First-principles data

Compound & System & Theory & Remark & Result \\
\hline
H/NiSi(111) (Ni/Si termination, O precoverage 10.4 nm⁻²) & A = 1.16 nm² & optB88-vdW//rev-vdW-DF2 & the same calculation in rev-vdW-DF2 missed its lab check on clean surfaces; the surface itself rearranges; the layer rearranges into a lower form than its reference; the layer has a lower arrangement that the search missed; the search may have missed a lower arrangement of the layer; may include a further rebuilding of the surface & formation energy (against H2(g)) -0.32 eV; change in adsorption energy from the clean surface (positive if weaker) 0.29 eV \\
F$_{2}$ on Ge(100)-(2×1) with each dimer atom capped by a single Cl & non-dissociative adsorption, θ = 0.78 nm⁻² & r2SCAN+rVV10 & at best metastable, as a reacted form is lower in r2SCAN+rVV10 & deformation energy of the surface 0.00 eV; deformation energy of the adsorbate 0.01 eV; interaction energy of the deformed adsorbate and surface -0.15 eV; nonlocal dispersion term of the adsorption energy -0.07 eV; zero-point energy change on adsorption 0.01 eV; highest harmonic wavenumber of the adsorbate 901 cm-1 \\